Calculated properties

magnesium oxide, Ag_Mg defect, charge 0, spin 1/2, about D4h symmetry, nucleus: Ag with 6 O at 2.14 to 2.26 Å, part of the defect and with the most spin
functional: DD-PBE0 on HSE06 geometries
remark: transition-metal guests' couplings missed their lab check; the orbital term is left out, and may be large
isotropic ¹⁰⁷Ag hyperfine coupling a: 110 MHz
axial ¹⁰⁷Ag hyperfine coupling b (A∥ = a + 2b): -38.1 MHz